First-principles data

Na2La4Ta2S11O in #1, P = 6 GPa by GGA-PBEsol → mean atomic volume 20.0 Å^3/atom
BeHgCd2S4 in #160 by r²SCAN → calculated band-gap energy 1.16 eV
Ti3Cu4 in #139 by AM05 → magnetic moment per atom 0.05 μB/atom
CoCu3 in #166 by GGA-PBEsol → ΔE_f 0.08 eV/atom